Calculated properties

3C-SiC, Al-on-Si substitution paired with C on the Si site (Al_{Si}–C_{Si}), 3C polytype, charge 0, spin 1/2, about Cs symmetry, nucleus: C with 4 Si at 1.88 to 1.89 Å, 2.98 Å from the atom with the most spin, mean of 2 alike
functional: r2SCAN on HSE06 geometries
remark: in a test radical the isotropic part was over 25% off the all-electron value
isotropic ¹³C hyperfine coupling constant: 11.3 MHz
axial component b of the carbon-13 hyperfine tensor (A∥ = a + 2b): 5.91 MHz

C (space group Fd-3m, cubic), Al on a lattice site paired with a monovacancy (Al_{C}–V_{C}), charge -2, spin 1/2, about C2h symmetry, nucleus: C with 4 C at 1.52 to 1.56 Å, 1.52 Å from the atom with the most spin, mean of 4 alike
functional: r2SCAN on HSE06 geometries
remark: in a test radical the isotropic part was over 25% off the all-electron value
isotropic ¹³C hyperfine coupling constant: -5.04 MHz
axial component b of the carbon-13 hyperfine tensor (A∥ = a + 2b): 1.75 MHz